Cs4RbK3Br8 in R-3m by r2SCAN+rVV10 => effective mass of holes in the a–b plane 3.6 mₑ, hole eff. mass (c direction) 3.8 mₑ